Calculated properties

dolomite MgCaC2O6, +1.5% uniaxial strain along [0001] / vdW-DF3-opt1 / E_strained − E_unstrained 0.554 meV/atom / longitudinal stress in uniaxial tension (+) or compression (−) 1.269 GPa
Pt4Ti (I4/m) / hybrid DFT (HSE06) / calculated E_gap 0.00 eV
GaCu5 (Cmmm) / PET-OMat-S (machine-learned potential) (remark: without LO-TO splitting) / top zone-centre optical mode 222 cm^-1
Li4NCl (R-3m), +1% biaxial strain in the (0001) plane, other dimensions held / DFT (PBEsol) / E_strained − E_unstrained 0.889 meV/atom / ⟨σ∥⟩ (tension positive) 1.161 GPa